DFT results

Compound & System & Functional & Remark & Result \\
\hline
Y–Gd co-doped polar o-phase Hf$_{0.5}$Zr$_{0.5}$O$_2$ (Pca2_1) with Y on 3.12% and Gd on 3.12% of cation sites, compensated by vacancies on 1.56% of O sites & fully relaxed, one Hf$_{15}$Zr$_{15}$YGdO$_{63}$ SQS, uniform shift-across (SA) switching path through Pbcm, O passing through the cation planes & HSE06 on r2SCAN+rVV10 geometries & 4f levels left out & theoretical band gap E$_g$ (at the transition state) 4.87 eV \\
layered hexagonal (held flat) AlN with B on 8.33% of the cation sites & clamped to the wurtzite phase's (0001) plane at 0% biaxial strain, one quasi-random Al44B4N48 cell & r2SCAN & the same calculation in HSE06 missed its lab check & theoretical band gap E$_g$ (counting any defect levels) 4.19 eV \\
3-layer stack of WSi2N4 in AbBcBbA CaAbAaC AbBcBbA stacking & site order: bottom to top, uppercase = anion & HSE06 on r2SCAN+rVV10 geometries & not checked against measurements & theoretical band gap E$_g$ 2.58 eV \\
Gd-doped polar orthorhombic Hf$_{0.5}$Zr$_{0.5}$O$_2$ (Pca2₁) with Gd on 6.25% of cation sites and charge-compensating vacancies on 1.56% of O sites & ε = -3% (biaxial), (111) film, Hf$_{15}$Zr$_{15}$Gd$_2$O$_{63}$ SQS supercell, uniform P reversal, spacer and polar layers trading places & HSE06 on r2SCAN+rVV10 geometries & 4f levels left out & theoretical band gap E$_g$ (at the transition state) 5.04 eV \\
AlN with 16.7% cation-site Gd doping in the layered-hexagonal (h-BN-type) phase, layers held planar & epitaxially strained to the (0001) plane of the wurtzite phase at +3% biaxial strain, single Al$_{40}$Gd$_8$N$_{48}$ SQS & r2SCAN & the same calculation in HSE06 missed its lab check; 4f levels left out & theoretical band gap E$_g$ (counting any defect levels) 2.25 eV \\
ZnO in the flat-layer P6_3/mmc-type hexagonal structure (planarity imposed), with Na on 16.7% and Al on 16.7% of cation sites & fully relaxed, single Zn$_{32}$Na$_8$Al$_8$O$_{48}$ SQS & LDA & the same calculation in HSE06 missed its lab check & theoretical band gap E$_g$ (counting any defect levels) 1.00 eV \\
La–Y co-doped polar o-phase HfO$_2$ (Pca2_1) with La on 6.25% and Y on 6.25% of cation sites, compensated by vacancies on 3.12% of O sites & 0 GPa, one Hf$_{28}$La$_2$Y$_2$O$_{62}$ quasirandom supercell, spatially uniform +P to −P switching, tetragonal pathway & HSE06 on r2SCAN+rVV10 geometries & includes an atom's hop to another site; the tetragonal structure is distorted & theoretical band gap E$_g$ (at the transition state) 5.69 eV \\
tetragonal (P42/nmc) HfO$_2$ doped with 6.25 at.% Sn (cation basis) & on a (111) polar-phase template at +2% epitaxial strain, in its own energetically favored orientation, one Hf$_{30}$Sn$_2$O$_{64}$ quasirandom configuration & r2SCAN & not checked against measurements; the tetragonal cell is distorted, and is tetragonal only on average & theoretical band gap E$_g$ (counting any defect levels) 4.90 eV \\
Pb-doped polar orthorhombic ZrO$_2$ (Pca2₁) with Pb on 9.38% of cation sites and charge-compensating vacancies on 4.69% of O sites & fully relaxed, single Zr$_{29}$Pb$_3$O$_{61}$ SQS & HSE06 on r2SCAN+rVV10 geometries & not checked against measurements & theoretical band gap E$_g$ (counting any defect levels) 3.95 eV \\
ZrO$_2$:Ge (Pca2₁, Ge on 6.25% of cation sites) & (001) thin film under 0% biaxial strain, one quasirandom Zr$_{30}$Ge$_2$O$_{64}$ supercell & r2SCAN & not checked against measurements & theoretical band gap E$_g$ (counting any defect levels) 4.33 eV \\
Sr/Ta co-substituted anatase TiO$_2$ with 1 Sr and 2 Ta on the Ti sublattice per 8 f.u. & most stable configuration found, fully relaxed cell, P1 symmetry & LDA & not checked against measurements & theoretical band gap E$_g$ 2.19 eV \\
ZrO$_2$:(Al,Ta) in the polar Pca2₁ phase, on 6.25% and 6.25% of cation sites respectively & (001) thin film under -2% biaxial strain, one quasirandom Zr$_{28}$Al$_2$Ta$_2$O$_{64}$ supercell & HSE06 on r2SCAN+rVV10 geometries & not checked against measurements & theoretical band gap E$_g$ (counting any defect levels) 5.25 eV \\